[harmonic transition-state theory on rev-vdW-DF2] CCCHCHCHO* → CHCHCHCC* + O* on Cu(111) (remark: this method missed its lab check on barriers): log10 of the forward rate coefficient in s⁻¹ at 200 °C = -3.9, log10 of the forward rate coefficient in s⁻¹ at 300 °C = -1.1, log10 of the forward rate coefficient in s⁻¹ at 400 °C = 0.9, log10(k_rev/s⁻¹) at 300 °C, per site at unit coverages = 4.6
[ωB97M-V//ωB97X-D3(BJ)] gaseous BOCl2, name: dichlorooxoboron (remark: not checked against measurements): IE_ad (rearranged cation structure) = 10.51 eV, vertical electron affinity (VEA) = 3.51 eV, adiabatic electron affinity Eea = 4.11 eV, anion vertical electron detachment energy (VEDE) = 4.67 eV
[r2SCAN+rVV10] amorphous HfO2 with 6.7 OH per nm², reaction O-H* + Hf(NMe2)4 → O-Hf(NMe2)3* + HNMe2 (Hf(NMe2)4 = tetrakis(dimethylamido)hafnium) at a full inhibitor layer of butanethiol (bound by BuSH + OH* → C4H9S* + H2O; 3.3 per nm²), less one molecule per cell,, 1.19 nm² cell (remark: an unconfirmed saddle; one patch of a glass that a learned potential made): Bader partial charge on the reacting O atom in the transition-state structure = -1.33 e, Bader partial charge on the reacting H atom in the transition-state structure = 0.57 e, Bader partial charge on the reacting Hf atom in the transition-state structure = 2.49 e, Bader partial charge on the reacting N atom in the transition-state structure = -1.25 e
[r2SCAN-D4//ωB97X-D3(BJ)] gaseous PdF4, name: palladium tetrafluoride (remark: the singlet is spin-contaminated, so the true gap is probably about twice this): ΔE(triplet → singlet) excluding zero-point energy = 0.16 eV
[a collision-limit estimate on ωB97M(2)//PBE0-D3(BJ)] gas-phase reaction AuCl(C2H4) → AuCl + C2H4 (remark: not checked against measurements): log10 of the upper limit to the high-pressure-limit rate constant (s⁻¹) at 200 °C = -4.7, log10 of the upper limit to the high-pressure-limit rate constant (s⁻¹) at 300 °C = -0.8, log10 of the upper limit to the high-pressure-limit rate constant (s⁻¹) at 400 °C = 1.9
[HSE06 hybrid DFT] monoclinic ZrO2 (space group P21/c), C on O's site, charge +1, spin 1/2, on the O site with 3 Zr at a mean 2.09 Å, about C1 symmetry, nucleus: Zr with 6 O at 2.05 to 2.30 Å and 1 C at 2.50 Å, 2.5 Å from the atom with the most spin (remark: this charge is never the stable one; the isotropic part is numerically unsure by about 3 MHz; the isotropic part lacks core polarization): smallest-magnitude principal value of the ⁹¹Zr hyperfine tensor = -49.1 MHz, ⁹¹Zr principal hyperfine coupling constant of intermediate magnitude = -49.9 MHz, zirconium-91 principal hyperfine coupling (largest in magnitude) = -78.1 MHz
[PBEsol ΔSCF on r2SCAN+rVV10 geometries] TiN(100) (clean surface), C atom (in C3H9Si; bonded to 3 H and Si; one of 2 alike) of reacted SiMe3Cl (split into C3H9Si (on N and Ti) and Cl (on Ti)), adsorbed at an areal density of 0.86/nm² (remark: not checked against measurements; other products may be lower): C 1s core-level shift relative to C bonded to 3 H and Si in gas-phase SiMe3Cl (adsorbate-free surface's work function added) = -2.23 eV
[rev-vdW-DF2] IrH(PF3)2* dissociation into IrH(PF3)* and PF3* on Ir(111) (remark: the saddle has no imaginary mode on a rigid slab): Ir–P distance in the transition state, breaking bond = 2.60 Å, q_Bader(ads) at the TS = -0.02 e, ZPE difference between transition state and initial state = -0.03 eV